Compound, Symmetry, System, Method, Remark, Result
In2GaNAs2, P3m1, "neutral N-on-As antisite (next to 4 In), 24-atom cell", PBE, doubtful, density of states N(E) averaged over approximately E_F ± 0.4 eV 0.122 states/eV per atom
NbMoN2, "P-6m2, No. 187", -, LDA, -, density of states N(E) averaged over approximately E_F ± 0.4 eV 0.409 states/eV per atom
NbWS2Te2, "P-6m2, No. 187", -, r2SCAN+rVV10, -, density of states N(E) averaged over approximately E_F ± 0.4 eV 0.504 states/eV per atom
TaNb2W4Al, P4/mmm, -, r2SCAN+rVV10, -, density of states N(E) averaged over approximately E_F ± 0.4 eV 0.792 states/eV per atom
Ta3VW2N6, "Pmm2, No. 25", -, PBEsol, -, density of states N(E) averaged over approximately E_F ± 0.4 eV 0.341 states/eV per atom
ordered Sr0.625Ca0.375, "I4/mmm, No. 139", -, PBE, -, density of states N(E) averaged over approximately E_F ± 0.4 eV 1.256 states/eV per atom; VRH shear modulus G 6.47 GPa; isotropic Young's modulus in the Voigt–Reuss–Hill (VRH) scheme 16.71 GPa; ΔE_mix vs. Fm-3m Sr and Fm-3m Ca 18.03 meV per atom; Poisson's ratio (Voigt–Reuss–Hill average) 0.291; v_L (polycrystal) 3.075 km s⁻¹
tungsten monophosphide, "I4_1md, No. 109", "selenium dopant on a phosphorus site, 1 in every 18 substituted", PBEsol, -, density of states N(E) averaged over approximately E_F ± 0.4 eV 0.514 states/eV per atom
La2Ir2I, "P6_3/mmc, No. 194", "neutral antisite lanthanum on the iridium sublattice, periodic cell with 30 atoms", PBE, "doubtful: the average over energy may be far from the value at the Fermi level itself, and can even change the other way", density of states N(E) averaged over approximately E_F ± 0.4 eV 0.738 states/eV per atom